Calculated properties

* rhombohedral AlCu2Pt2 in R-3m, Pt-site Pd (Pd_Pt), on 1 of 14 sublattice sites: DFT-r2SCAN cell length a 2.726 Å, c lattice constant 32.10 Å, average distance from the impurity site to the 12 nearest atoms 2.747 Å, relative variation of the volume per atom -0.110 %
* orthorhombic TlLiSSe in I212121, Li-site Zn (Zn_Li), Zn doping level: 10%: DFT-r2SCAN cell length a 5.797 Å, unit-cell parameter b 5.931 Å, c lattice constant 11.90 Å, average distance from the impurity site to the 4 nearest atoms 2.408 Å, relative variation of the volume per atom 0.489 %
* hexagonal SnCu3 in P63/mmc, Cu-site Ru (Ru_Cu), on 1 of 18 sublattice sites: DFT-r2SCAN cell length a 5.516 Å, c lattice constant 4.284 Å, average distance from the impurity site to the 12 nearest atoms 2.721 Å, relative variation of the volume per atom 0.579 %
* orthorhombic FeHf3N in Cmcm: DFT-r2SCAN cell length a 3.219 Å, unit-cell parameter b 11.10 Å, c lattice constant 8.628 Å